Computed values

We ran PBE+U on Eu2NbC2 (space group P42/mnm) and found that its largest spin moment on one atom is 6.780 μB. We ran HSE06@PBE on MoSeTe (space group P-6m2) (+4.5% shear strain between [11-20] and [0001]) and found that its computed smallest direct gap is 0.797 eV. When Ge7Si6Sn (space group R3m, No. 160) is calculated with TPSS, the formation energy is 0.1 eV/atom. We ran HSE06 on a two-dimensional structure of OSn and found that its electron affinity is 2.1 eV. When GeSi2 (space group Cm, No. 8) is calculated with HSE06, the computed smallest direct gap is 1.096 eV. When a two-dimensional structure of Br2Ni is calculated with HSE06, the largest spin moment on one atom is 1.595 μB. We ran r²SCAN+D4 on Mg2O3Zn (space group P-3m1, No. 164) and found that its volume is 9 Å³/atom. When ordered TlInI0.5Cl0.5Br (space group P4mm, No. 99) (ε_[110] = -3.6%, uniaxial) is calculated with PW91, the computed smallest direct gap is 1.397 eV. When GaIn2N3 (space group Imm2, No. 44) is calculated with r²SCAN, the density is 6.688 g/cm³, the mean distance to the nearest neighbour is 2.024 Å, the lattice constant a is 3.405 Å, the lattice constant b is 10.27 Å, the lattice constant c is 4.850 Å and the mean distance from the N site to its 4 nearest neighbours is 2.097 Å. When a two-dimensional structure of GeTe is calculated with PBE, the electron affinity is 3.4 eV. When WMoSe4 (space group P-6m2) (+4.5% biaxial strain in the (0001) plane, other dimensions held) is calculated with GFN1-xTB (tight binding), the energy relative to the unstrained cell is 40.99 meV/atom and the mean in-plane stress, positive in tension is 6.939 GPa. When Ge2NiPt (space group Pmc2_1, No. 26) (+1.2% (001) biaxial strain) is calculated with PBE, the volume is 15 Å³/atom.